Compound & Case & Functional & Remark & +1/-1 CTL referenced to the VBM of amorphous In$_{2}$O$_{3}$ [eV] \\
\hline
In-on-Hf substitutional defect near the amorphous HfO$_{2}$/amorphous In$_{2}$O$_{3}$ heterointerface & 2.2 Å into the amorphous HfO2 from interface 1, at a site bonded to 6 O & TASK & one site in one model; involves a charge at which the stack's own anions bond to each other; the same calculation in HSE06 missed its lab check & 0.51 \\